Calculated properties

SrMg2Ag, (001) film, about 13 Å thick, with Li for the outermost Mg by PBEsol => average nearest-neighbor distance 2.916 angstrom, out-of-plane distance between the outermost atoms 11.49 angstrom, first-neighbor distance from a substitutional site to the film's host atoms 2.794 angstrom
Au3Ag2In [P2/m], (001) surface plane, 12.8-Å-thick slab by r²SCAN => average nearest-neighbor distance 2.859 angstrom, z_max − z_min of the slab's atomic positions 11.30 angstrom, minimum distance between any two atoms 2.845 angstrom
Fe4CoAl2 [R-3m], (0001) surface, 17.3 Å film by PBEsol => average nearest-neighbor distance 2.377 angstrom, z_max − z_min of the slab's atomic positions 16.18 angstrom, minimum distance between any two atoms 2.318 angstrom
Mg7In2 [P-31m], (11-20) surface plane, 11.0-Å-thick slab by r²SCAN => average nearest-neighbor distance 3.044 angstrom, z_max − z_min of the slab's atomic positions 9.651 angstrom, minimum distance between any two atoms 2.986 angstrom
Co3Si [Cmcm], (001) surface plane, 3.6-Å-thick slab by r²SCAN => average nearest-neighbor distance 2.388 angstrom, z_max − z_min of the slab's atomic positions 1.971 angstrom, minimum distance between any two atoms 2.384 angstrom
BaPdAlSi2 [I-4m2], (100) surface plane, 8.6-Å-thick slab by r²SCAN => average nearest-neighbor distance 2.664 angstrom, z_max − z_min of the slab's atomic positions 7.108 angstrom, minimum distance between any two atoms 2.413 angstrom
Hf3PtAl3Ge2 [P-62m], (10-10) surface plane, 11.7-Å-thick slab by r²SCAN => average nearest-neighbor distance 2.629 angstrom, z_max − z_min of the slab's atomic positions 10.14 angstrom, minimum distance between any two atoms 2.500 angstrom
HfCu4Zn4 [I4/mmm], (100) surface plane, 8.4-Å-thick slab by r²SCAN => average nearest-neighbor distance 2.532 angstrom, z_max − z_min of the slab's atomic positions 6.992 angstrom, minimum distance between any two atoms 2.491 angstrom
Ru4FeIr4 [I4/mmm], (101) surface plane, 3.4-Å-thick slab by PBEsol => average nearest-neighbor distance 2.468 angstrom, z_max − z_min of the slab's atomic positions 2.116 angstrom, minimum distance between any two atoms 2.453 angstrom
TaVSi [P4/nmm], (100) surface, 12.3 Å film by r²SCAN => average nearest-neighbor distance 2.524 angstrom, z_max − z_min of the slab's atomic positions 10.84 angstrom, minimum distance between any two atoms 2.471 angstrom
WPt2Ni, (100) slab, ~10 Å slab cut parallel to {110} of the tetragonal parent structure, with Mn occupying the outermost Ni sites by PBEsol => average nearest-neighbor distance 2.659 angstrom, out-of-plane distance between the outermost atoms 7.964 angstrom, first-neighbor distance from a substitutional site to the film's host atoms 2.762 angstrom
CaMgS2 [Cmcm], (001) surface plane, 8.2-Å-thick slab by HSE06 => average nearest-neighbor distance 2.540 angstrom, z_max − z_min of the slab's atomic positions 5.700 angstrom, minimum distance between any two atoms 2.424 angstrom
RbZnP [P-6m2], (11-20) surface plane, 12.2-Å-thick slab by HSE06 => average nearest-neighbor distance 2.646 angstrom, z_max − z_min of the slab's atomic positions 11.50 angstrom, minimum distance between any two atoms 2.203 angstrom
NaCl-type NpSe, (001) surface plane, 11.4-Å-thick slab by PBEsol => average nearest-neighbor distance 2.803 angstrom, z_max − z_min of the slab's atomic positions 8.998 angstrom, minimum distance between any two atoms 2.757 angstrom
Rh7In3 [C2/m], (100) surface plane, 13.7-Å-thick slab by r²SCAN => average nearest-neighbor distance 2.689 angstrom, z_max − z_min of the slab's atomic positions 12.45 angstrom, minimum distance between any two atoms 2.610 angstrom
NbW2 [Cmmm], (100) surface plane, 8.0-Å-thick slab by r²SCAN => average nearest-neighbor distance 2.618 angstrom, z_max − z_min of the slab's atomic positions 6.409 angstrom, minimum distance between any two atoms 2.472 angstrom
vacancy-ordered double perovskite Rb2HfCl6 [Fm-3m], (111) surface, 11.7 Å film by HSE06 => average nearest-neighbor distance 2.692 angstrom, z_max − z_min of the slab's atomic positions 8.803 angstrom, minimum distance between any two atoms 2.439 angstrom
RhPt2Bi4 [C2/m], (001) surface plane, 12.1-Å-thick slab by r²SCAN => average nearest-neighbor distance 2.706 angstrom, z_max − z_min of the slab's atomic positions 11.30 angstrom, minimum distance between any two atoms 2.658 angstrom
CaSn2Se3 [C2/m], (010) surface plane, 12.7-Å-thick slab by r²SCAN => average nearest-neighbor distance 2.845 angstrom, z_max − z_min of the slab's atomic positions 10.43 angstrom, minimum distance between any two atoms 2.793 angstrom
CaIrSn, (100) slab, around 11 Å in thickness, indices relative to the ordered structure's axes, outermost Ca exchanged for Mg by PBEsol => average nearest-neighbor distance 2.688 angstrom, out-of-plane distance between the outermost atoms 9.409 angstrom, first-neighbor distance from a substitutional site to the film's host atoms 2.736 angstrom
Mg2VBr6 [C2/m], sheet, 1 layer by r²SCAN+D3(BJ) => average nearest-neighbor distance 2.652 angstrom, out-of-plane distance between the outermost atoms 3.006 angstrom, cell length a 3.813 angstrom, lattice parameter b 19.76 angstrom
MgCN2 [Pnma], (010) surface plane, 6.5-Å-thick slab by HSE06 => average nearest-neighbor distance 1.437 angstrom, z_max − z_min of the slab's atomic positions 5.094 angstrom, minimum distance between any two atoms 1.213 angstrom
V2SnO6 [P-31m], (11-20) surface plane, 9.7-Å-thick slab by r²SCAN => average nearest-neighbor distance 1.837 angstrom, z_max − z_min of the slab's atomic positions 9.122 angstrom, minimum distance between any two atoms 1.662 angstrom
Pd6BBi2 [Fm-3m], (111) surface plane, 9.6-Å-thick slab by r²SCAN => average nearest-neighbor distance 2.285 angstrom, z_max − z_min of the slab's atomic positions 7.587 angstrom, minimum distance between any two atoms 2.076 angstrom
Na2PdCl6 [R-3], isolated sheet, 2L by HSE06+D3 => average nearest-neighbor distance 2.419 angstrom, out-of-plane distance between the outermost atoms 8.241 angstrom, average spacing between adjacent layers 5.543 angstrom
V2PdAgS4 [P-3m1], (11-20) surface plane, 6.2-Å-thick slab by r²SCAN => average nearest-neighbor distance 2.277 angstrom, z_max − z_min of the slab's atomic positions 5.050 angstrom, minimum distance between any two atoms 2.206 angstrom
Au6Ag2Ge [Cmmm], (010) surface plane, 14.1-Å-thick slab by r²SCAN => average nearest-neighbor distance 2.751 angstrom, z_max − z_min of the slab's atomic positions 12.05 angstrom, minimum distance between any two atoms 2.690 angstrom
Pt2B, (10-11) slab, thickness of about 10 Å, with substitution of the outermost Pt by Ni by PBEsol => average nearest-neighbor distance 2.077 angstrom, out-of-plane distance between the outermost atoms 7.955 angstrom, first-neighbor distance from a substitutional site to the film's host atoms 1.989 angstrom
MnSi2 [I4/mmm], (001) surface plane, 11.0-Å-thick slab by PBEsol => average nearest-neighbor distance 2.432 angstrom, z_max − z_min of the slab's atomic positions 9.927 angstrom, minimum distance between any two atoms 2.395 angstrom
La8Ag2Al [C2/m], (110) surface plane, 9.8-Å-thick slab by r²SCAN => average nearest-neighbor distance 3.096 angstrom, z_max − z_min of the slab's atomic positions 9.409 angstrom, minimum distance between any two atoms 3.027 angstrom
Mg7In2Ga2 [C2/m], (100) surface plane, 3.4-Å-thick slab by PBEsol => average nearest-neighbor distance 2.841 angstrom, z_max − z_min of the slab's atomic positions 2.149 angstrom, minimum distance between any two atoms 2.729 angstrom
Ni3Cu2Ga [P-3m1], (10-10) surface plane, 10.3-Å-thick slab by r²SCAN => average nearest-neighbor distance 2.380 angstrom, z_max − z_min of the slab's atomic positions 8.968 angstrom, minimum distance between any two atoms 2.320 angstrom